DFT results

| Compound | Space group | Theory | Remark | Magnetic moment per atom [μB per atom] |
|---|---|---|---|---|
| Ni2Al | I4/mmm | r2SCAN | the magnetic order is undecided | 0.00 |